ωB97M-V//r²SCAN+rVV10 run on octafluorocyclobutane adsorbed on hydroxylated β-Ga2O3(010), with 5.8 terminal OH and 5.8 bridging OH per nm², coverage 0.73 × 10¹⁴ cm⁻², molecular state (remark: not checked against measurements) finished: adsorbate binding energy E_b (more negative = stronger binding) = -0.57 eV
rev-vdW-DF2 run on NHMe2/Ni(100) (bare surface), coverage 1.04 × 10¹⁴ cm⁻², molecular state (remark: the same calculation in r2SCAN+rVV10 missed its lab check) finished: adsorbate binding energy E_b (more negative = stronger binding) = -1.31 eV
r²SCAN+rVV10//rev-vdW-DF2 run on adsorbed Cl atom on Cl-precovered Ru(0001), precoverage 5.9 × 10¹⁴ cm⁻², surface cell area 1.02 nm² (remark: the same calculation in rev-vdW-DF2 missed its lab check on clean surfaces) finished: adsorption energy ΔE_ads (exothermic negative) = -3.44 eV, change in adsorption energy relative to the clean surface (positive = weaker binding) = 0.76 eV
ωB97M-V//r²SCAN+rVV10 run on atomic N adsorbed on Ge(110), with one H on each top Ge atom, coverage 0.74 per nm² (remark: not checked against measurements; at best metastable, as a reacted form is lower in r2SCAN+rVV10; a bond of the surface opens) finished: adsorbate binding energy E_b (more negative = stronger binding) = -2.89 eV, ΔE_ads relative to ½ N2(g) = 2.12 eV